Calculated properties

r2SCAN on r2SCAN+rVV10 geometries run on uncovered (110) face of tungsten, surface W atom (bonded to 10 W, and to C of the adsorbate; level with the adsorbate-free surface's top heavy atom) beside intact adsorbed CF3COOH, 0.88 nm⁻² coverage finished: initial-state Bader charge of W (no core hole) = 0.21 e, Bader charge on W in the core-hole state, including the charge of the hole = -0.37 e